Computed values

r2SCAN+rVV10 run on Na2YGaI6 (space group R3, rhombohedral) finished: mean atoms-in-molecules (AIM) basin volume for Na = 10.1 Å³, mean atoms-in-molecules (AIM) basin volume for Y = 16.0 Å³, mean atoms-in-molecules (AIM) basin volume for Ga = 24.6 Å³, mean atoms-in-molecules (AIM) basin volume for I = 53.0 Å³